| compound | case | theory | remark | result |
|---|---|---|---|---|
| the aqueous cleavage of the Si-O bond of Si(OH)2-O in the ring Si(OH)2O(SiH2O)2 (a cluster model of strained SiO2) by OH⁻ with N(CH3)4⁺ | 3 further explicit waters, etchant at 1 mol/L, its parts already together, associative path | r2SCAN-D4/SMD//B3LYP-D4 | this method missed its lab check; the change with temperature is unreliable | per-bond log10 TST rate (rate in s⁻¹) for 1 M preassociated etchant at T = 80 °C 4.7 |
| the aqueous oxidation of the Al-N bond of Al(OH)2(H2O)-NH2 (a cluster model of AlN) by Br2 | 3 further explicit waters, etchant at 1 mol/L, multistep oxidation | PBE0-D3(BJ)/SMD//B3LYP-D4 | this method missed its lab check; the change with temperature is unreliable; the metal has fewer neighbors than in many solids, so may react far more easily than its film; the metal may hold too few waters; ωB97M-V's barriers on metals are below measured ones | decadic logarithm of the Eyring–Polanyi rate per bond in s⁻¹ at 80 °C with etchant at 1 mol dm⁻³ -2.5 |